r²SCAN+rVV10 gives HoBi (Fm-3m) a per-axis rms displacement of Ho atoms from equilibrium at 298 K of 0.091 Å and a per-axis rms displacement of Bi atoms from equilibrium at 298 K of 0.084 Å.